Calculated properties

When S1 Te1 Ti1 (space group C2/m) is calculated with DFT-LDA, the ΔHf is -1.1 eV atom⁻¹.